Simulation summary

IrRhAl2 (P4/mmm) | PET-OMat-S (machine-learned potential) (remark: without LO-TO splitting) | highest zone-center phonon frequency 407 cm⁻¹
LaIn2Sn (P4/mmm) | DFT (PBE) | volume 27.7 Å³ per atom
Hf2ZrSe6 (P-3m1), +1.6% biaxial strain in the (0001) plane, other dimensions held | HSE06@PBE | calculated smallest direct gap 1.976 eV
CdCl2 (cadmium dichloride), nanosheet, +3% uniaxial strain in its plane, at right angles to a shortest lattice vector | SevenNet-0+D3(BJ) (machine-learned potential) | energy relative to the unstrained cell 2.878 meV/atom | uniaxial stress, positive in tension 0.700 N/m
La3ScO6 (R3), +0.8% biaxial strain in the (0001) plane | PET-OMAD-S+D3(BJ) (machine-learned potential) | volume 17.0 Å³ per atom
ordered ZnS0.6Se0.2Te0.2 (R3m), -2.4% biaxial strain in the (0001) plane | DFT (PBE) | strain normal to the (0001) plane 1.452 %
ordered In0.5Ga0.5N (P3m1), -1.5% uniaxial strain along [1-100] | DFT (PBE) | volume 13.8 Å³ per atom
InSc3O6 (Pm) | DFT (PBE) | volume 12.8 Å³ per atom